{"formula": "tetragonal FeSb2O6", "sg": "P4_2/mnm, No. 136", "case": "(100) facet, 4.7 Å thick", "xc": "PBEsol+DMFT", "largest paramagnetic-state d-shell local moment at long times [μB]": 4.719, "largest instantaneous d-electron local moment [μB]": 4.748}
{"formula": "hexagonal intermetallic Co3Al", "sg": "P-6m2, No. 187", "xc": "PBEsol+DMFT", "largest paramagnetic-state d-shell local moment at long times [μB]": 0.833, "largest instantaneous d-electron local moment [μB]": 1.637, "QP mass enhancement": 2.046}
{"formula": "MnGeCl4", "sg": "C2/m", "case": "neutral Cu interstitial, 36-atom cell", "xc": "PBEsol+DMFT", "largest paramagnetic-state d-shell local moment at long times [μB]": 4.870, "largest instantaneous d-electron local moment [μB]": 4.883}
{"formula": "monoclinic Fe2ScYCGe2", "sg": "Cm, No. 8", "case": "(010) facet, 5.8 Å thick", "xc": "PBEsol+DMFT", "largest paramagnetic-state d-shell local moment at long times [μB]": 0.705, "largest instantaneous d-electron local moment [μB]": 1.866, "QP mass enhancement": 1.511}
{"formula": "rhombohedral barium titanium hydride (BaTiH4)", "sg": "R-3m, No. 166", "xc": "PBEsol+DMFT", "largest paramagnetic-state d-shell local moment at long times [μB]": 0.689, "largest instantaneous d-electron local moment [μB]": 1.780, "QP mass enhancement": 1.655}
{"formula": "Ti2RuFe2IrZn2", "sg": "P-4m2", "xc": "PBEsol+DMFT", "largest paramagnetic-state d-shell local moment at long times [μB]": 1.283, "largest instantaneous d-electron local moment [μB]": 2.065, "QP mass enhancement": 1.896}
{"formula": "tetragonal calcium copper oxide (CaCuO2)", "sg": "P4/mmm, No. 123", "case": "W_Ca, on 1 of 8 sublattice sites", "xc": "PBEsol+DMFT", "largest paramagnetic-state d-shell local moment at long times [μB]": 0.041, "largest instantaneous d-electron local moment [μB]": 0.513}
{"formula": "rhombohedral magnesium chromium cobalt sulfide (Mg2CrCo3S8)", "sg": "R-3m, No. 166", "case": "Zn_Co, on 1 of 6 sublattice sites", "xc": "PBEsol+DMFT", "remark": "not the ground state", "largest paramagnetic-state d-shell local moment at long times [μB]": 3.088, "largest instantaneous d-electron local moment [μB]": 3.314}
{"formula": "TiMnTe4", "sg": "P-3m1", "case": "Sn substituting for Ti, 1 in 4", "xc": "PBEsol+DMFT", "largest paramagnetic-state d-shell local moment at long times [μB]": 3.210, "largest instantaneous d-electron local moment [μB]": 3.420}
{"formula": "rhombohedral triiron tetraselenide (Fe3Se4)", "sg": "R-3, No. 148", "case": "P_Se (4-fold site), on 1 of 16 sublattice sites", "xc": "PBEsol+DMFT", "largest paramagnetic-state d-shell local moment at long times [μB]": 0.935, "largest instantaneous d-electron local moment [μB]": 1.959}
{"formula": "rhombohedral nickel indium tin sulfide (Ni3InSnS2)", "sg": "R-3m, No. 166", "case": "Zn_In, on 1 of 4 sublattice sites", "xc": "PBEsol+DMFT", "largest paramagnetic-state d-shell local moment at long times [μB]": 0.062, "largest instantaneous d-electron local moment [μB]": 0.983}
{"formula": "C11b molybdenum digermanide", "xc": "PBEsol+DMFT", "largest paramagnetic-state d-shell local moment at long times [μB]": 0.059, "largest instantaneous d-electron local moment [μB]": 1.709}
{"formula": "Fe14CoGe", "sg": "Cmmm", "case": "neutral Fe vacancy (site 3 of 6), 32-atom cell", "xc": "PBEsol+DMFT", "largest paramagnetic-state d-shell local moment at long times [μB]": 1.979, "largest instantaneous d-electron local moment [μB]": 2.446}
{"formula": "tetragonal zirconium rhodium platinum silicide (Zr2RhPt3Si4)", "sg": "P-4m2, No. 115", "case": "neutral V_Si (site 1 of 3), 40-site supercell", "xc": "PBEsol+DMFT", "largest paramagnetic-state d-shell local moment at long times [μB]": 0.000, "largest instantaneous d-electron local moment [μB]": 1.183}
{"formula": "MnCo3B2", "sg": "Fmm2", "case": "(110) surface, 5.4 Å film", "xc": "PBEsol+DMFT", "largest paramagnetic-state d-shell local moment at long times [μB]": 3.556, "largest instantaneous d-electron local moment [μB]": 3.717}
{"formula": "hexagonal iron germanide (Fe2Ge)", "sg": "P-62m, No. 189", "case": "Al_Fe (12-fold site), on 1 of 18 sublattice sites", "xc": "PBEsol+DMFT", "largest paramagnetic-state d-shell local moment at long times [μB]": 1.985, "largest instantaneous d-electron local moment [μB]": 2.406}
{"formula": "PdSe2", "sg": "Pbca", "case": "Mn substituting for Pd, 1 in 8", "xc": "PBEsol+DMFT", "largest paramagnetic-state d-shell local moment at long times [μB]": 0.629, "largest instantaneous d-electron local moment [μB]": 2.032}
{"formula": "Co2AgAl", "sg": "P3m1", "case": "(11-20) surface, 5.4 Å film", "xc": "PBEsol+DMFT", "largest paramagnetic-state d-shell local moment at long times [μB]": 1.603, "largest instantaneous d-electron local moment [μB]": 1.869, "QP mass enhancement": 3.756}
{"formula": "Ba2FeBiO6", "sg": "I4/mmm", "case": "neutral H interstitial, 30-atom cell", "xc": "PBEsol+DMFT", "remark": "not the ground state", "largest paramagnetic-state d-shell local moment at long times [μB]": 3.951, "largest instantaneous d-electron local moment [μB]": 4.079}
{"formula": "cubic strontium molybdenum fluoride (SrMoF6)", "sg": "Fm-3m, No. 225", "xc": "PBEsol+DMFT", "largest paramagnetic-state d-shell local moment at long times [μB]": 1.850, "largest instantaneous d-electron local moment [μB]": 2.076}
{"formula": "orthorhombic intermetallic Mn2Co3Al", "sg": "Cmmm, No. 65", "case": "(010) facet, 5.9 Å thick", "xc": "PBEsol+DMFT", "largest paramagnetic-state d-shell local moment at long times [μB]": 3.515, "largest instantaneous d-electron local moment [μB]": 3.677}
{"formula": "trigonal nickel perrhenate (NiRe2O8)", "sg": "P-3m1, No. 164", "case": "2D sheet, 2-layer slab", "xc": "PBEsol+DMFT", "largest paramagnetic-state d-shell local moment at long times [μB]": 1.815, "largest instantaneous d-electron local moment [μB]": 1.878}
{"formula": "Mn2Au3Al", "sg": "P4mm", "case": "Ag substituting for Au (next to 4 Al, 1 Au and 5 Mn), 1 in 12", "xc": "PBEsol+DMFT", "largest paramagnetic-state d-shell local moment at long times [μB]": 3.862, "largest instantaneous d-electron local moment [μB]": 3.946}
{"formula": "cubic manganese cobalt germanide (MnCo2Ge)", "sg": "Fm-3m, No. 225", "case": "Mo_Ge, on 1 of 8 sublattice sites", "xc": "PBEsol+DMFT", "largest paramagnetic-state d-shell local moment at long times [μB]": 3.431, "largest instantaneous d-electron local moment [μB]": 3.600}